Calculated properties

## Y6Zn2AlIn3 in I4mm, #107
LDA results
remark: doubtful: it includes the strain energy of another functional's geometry
mixing enthalpy with respect to P4/mmm Y3ZnAl2 and P4/mmm Y3ZnIn2: 5.069 meV per atom